DFT results

compound  symmetry  system  method  result
CuAu-ordered Al$_{0.5}$In$_{0.5}$As  P$\bar{4}$m2, no. 115  +1.6% uniaxial strain along [110]  PET-OMAD-S (machine-learned potential)  energy relative to the unstrained cell 1.025 meV/atom; uniaxial stress, positive in tension 0.839 GPa
cubic Rb$_{3}$NaLi$_{4}$S$_{4}$  P$\bar{4}$3m, no. 215  -  DFT-HSE06  computed band gap 3.21 eV
orthorhombic cerium monosilicide  Pnma, no. 62  -3% uniaxial strain along [010], other dimensions held  CHGNet 0.3.0 (machine-learned potential)  energy relative to the unstrained cell 5.754 meV/atom; uniaxial stress, positive in tension -2.835 GPa
trigonal BaK$_{2}$S$_{2}$  P$\bar{3}$m1, no. 164  +1% uniaxial strain along [11-20], other dimensions held  WC  mean electron effective mass 0.32 m_e